DFT results

When a neutral oxygen vacancy in IrRb$_{2}$CsO$_{4}$ (I$\bar{4}$m2, no. 119) (supercell of 32 atoms) is calculated with HISS, the theoretical gap between the highest occupied and lowest unoccupied levels is 0.716 eV and the largest single-site spin moment (m$_{max}$) is 1.487 μB.
When a neutral S vacancy (site 3 of 4) in NbSnPt2S8 (C2/m) (24-atom cell, from the pure elements) is calculated with DFT-LDA (remark: doubtful: it includes the strain energy of another functional's geometry), the formation energy is 2.5 eV.
When ordered Cd$_{0.6}$Zn$_{0.4}$Te(010) surface (Cm, no. 8) (8.9 Å thick film) is calculated with DFT (r2SCAN), the electron affinity (EA) is 3.5 eV.
We ran r2SCAN+rVV10 on a neutral Si-on-C antisite (site 3 of 3) in SiC (Imm2) (30-atom cell) and found that its density of states within about 0.4 eV of the Fermi energy is 0.128 states/eV per atom.
We ran rev-vdW-DF2 on a nanosheet of Nb$_{2}$Se (P4/nmm, no. 129) (thickness 1 layer) and found that its workfunction is 4.2 eV.
We ran DFT (r2SCAN) on aluminum replacing nickel in Ga$_{3}$Ni$_{2}$Ru (P4/mmm, no. 123) (1 of 8 replaced) and found that its length of lattice vector a is 3.033 Å, its unit-cell edge length c is 8.367 Å, its average of the 14 shortest interatomic distances from the doping site is 2.748 Å and its per-atom volume change ΔV/V$_{0}$ is 2.502 %.
We ran DFT (PBEsol) on Ga$_{2}$S$_{3}$ (gallium(III) sulfide) (I4$_{1}$md, no. 109) and found that its enthalpy of formation is -0.7 eV/atom. When Ga2S3 (Cc) is measured, the formation enthalpy is -122.8 kcal/mol (298 K).
When germanium replacing aluminum in CuAl$_{2}$O$_{4}$ (copper aluminate) (I4$_{1}$/amd, no. 141) (1 of 8 replaced) is calculated with DFT (PBEsol), the density of states within about 0.4 eV of the Fermi energy is 0.472 states/eV per atom, the near-E$_{F}$ spin polarization is -70.32 %, the net magnetic moment of the simulation cell (spin only) is 3 μB and the largest single-site spin moment (m$_{max}$) is 0.541 μB.
We ran GAM on Sn$_{4}$ZnCo$_{2}$ (R$\bar{3}$m, no. 166) and found that its density of states within about 0.4 eV of the Fermi energy is 0.559 states/eV per atom.
When BiSn$_{5}$Mg$_{6}$(001) surface (Immm, no. 71) (21.7 Å thick film) is calculated with DFT (r2SCAN), the mean nearest-neighbour (NN) spacing is 3.126 Å, the slab thickness between the outermost nuclei is 19.35 Å and the smallest interatomic separation is 3.087 Å.
We ran DFT-LDA on the (110) surface of Hf2Nb2Zn (I4/mmm) (7.0 Å film) and found that its density of states within about 0.2 eV of the Fermi energy is 1.139 states/eV per atom.
We ran hybrid DFT (HSE06) on CrWB (Pnma, no. 62) (remark: doubtful: it includes the strain energy of another functional's geometry) and found that its enthalpy of formation is -0.1 eV/atom.
We ran DFT (PBEsol) on the (010) surface of In5N2P3 (Cm) (3.9 Å film) and found that its electron affinity (EA) is 3.9 eV.
When a neutral O interstitial in BeO (P63/m) (36-atom cell) is calculated with DFT (r2SCAN), the maximum host-atom displacement is 0.800 Å.
When Pb2CuO3 (Immm) is calculated with DFT (r2SCAN), the density of states within about 0.4 eV of the Fermi energy is 0.156 states/eV per atom.
We ran hybrid DFT (HSE06) on a thin film exposing the (110) face of MnSc$_{2}$Mg$_{2}$S$_{6}$ (slab thickness of about 10 Å, surface indexed in the ordered cell) and found that its theoretical band-gap energy is 2.3 eV.
We ran DFT (PBEsol) on a neutral nitrogen vacancy (site 4 of 7) in Al$_{2}$Ga$_{6}$N$_{7}$P (P3m1, no. 156) (supercell of 48 atoms) and found that its density of states within about 0.4 eV of the Fermi energy is 0.107 states/eV per atom.
We ran AM05 on WTa$_{2}$B$_{2}$(100) surface (P4/mbm, no. 127) (9.1 Å thick film) and found that its workfunction is 3.8 eV.
When La3YSc4Pt8 (I4/mmm) is calculated with PET-MAD-S 1.6 (machine-learned potential), the atomic volume is 20 Å³ per atom.
When a neutral Cd-on-Sn antisite in Cd3SnTe4 (I-42m) (32-atom cell, from the pure elements) is calculated with DFT (r2SCAN), the formation energy is -1.3 eV.
When Ni$_{5}$Co(101) surface (P4/mmm, no. 123) (4.8 Å thick film) is calculated with DFT (r2SCAN), the net spin moment is 1.0 μB per atom.
We ran SOGGA on the (100) surface of VO2 (I4/m) (10.0 Å film) (remark: doubtful: it includes the strain energy of another functional's geometry) and found that its surface energy γ is 0.5 J m⁻².
We ran DFT-LDA on ordered InP$_{0.8}$As$_{0.2}$ (R$\bar{3}$m, no. 166) (remark: doubtful) and found that its density of states within about 0.2 eV of the Fermi energy is 0.479 states/eV per atom.
We ran DFT (PBEsol) on V6Ga2C (I4/mmm) and found that its enthalpy of formation is -0.3 eV/atom.